Simulation summary

When LiYInP2 (Pmmm, #47) (lattice parameters set to LiYAgP2 values) is calculated with PBEsol, the theoretical band gap is 0.0 eV.

We ran LDA on MnFe5Se6 (P-3m1) (-1.2% biaxial strain in the (0001) plane) and found that its lattice constant a is 3.442 Å, its lattice parameter c is 15.69 Å, its ρ is 8.338 g/cm^3, its avg. NN distance rNN is 2.368 Å, its minimum first-shell distance around Se is 2.350 Å and its maximum first-shell bond length around selenium is 2.456 Å.

When ordered Ge0.25Si0.75O2 (P3, #143) (ε = -4.5% along [1-100], all other strain components zero) is calculated with PBEsol, the theoretical minimum direct energy gap is 4.806 eV.

We ran PBEsol on Re3B (Cmcm, #63) (pressure: 9 GPa) and found that its DOS near EF (about ±0.2 eV) is 0.543 states/eV per atom.

We ran r2SCAN on ordered Hf0.5Zr0.5N (P4/mmm, #123) and found that its E_form is -2.0 eV per atom.

We ran PBE on PtNi6CuAl8 (Pmmm, #47) (-0.5% axial strain in the [001] direction) and found that its DOS near EF (about ±0.4 eV) is 0.351 states/eV per atom.

We ran PBEsol on HfGeSi4N8 (Pm, #6) and found that its theoretical band gap is 2.7 eV.

When ordered HfGe0.5Si0.5O4 (I-4, #82) is calculated with HSEsol, the theoretical minimum direct energy gap is 6.559 eV.

When VMo2N3 (P-3m1, #164) is calculated with AM05+SOC, the DOS near EF (about ±0.4 eV) is 0.465 states/eV per atom.

We ran PBEsol on Zn3S2Se (P3m1, #156) (biaxially strained by -3% in the (0001) plane) and found that its relative change in the (0001) interplanar spacing is 2.001 %.

We ran MEAM (force field) on hexagonal close-packed Al (biaxially strained by -1.6% in the (0001) plane) and found that its lowest zone-center optical phonon frequency (negative if imaginary) is 117.6 cm⁻¹.

We ran MACE-MPA-0 (machine-learned potential) on MoNbN (P3m1, #156) and found that its bulk modulus is 256 GPa.

When Nb3ReS4Se4 (P3m1, #156) (biaxially strained by +2% in the (0001) plane) is calculated with r²SCAN+D3(BJ) (remark: doubtful), the DOS near EF (about ±0.4 eV) is 0.636 states/eV per atom.

When V2CN (P4/mmm) (-1.6% biaxial strain in the (110) plane) is calculated with GFN1-xTB (tight binding), the lowest zone-center optical phonon frequency (negative if imaginary) is 137.7 cm⁻¹.

We ran r²SCAN+rVV10 on SnWS2Se2 (P2/m) (at 2 GPa) and found that its DOS near EF (about ±0.2 eV) is 0.353 states/eV per atom.

We ran rev-vdW-DF2 on SbBN2 (P-3m1) and found that its E_form is 0.4 eV per atom.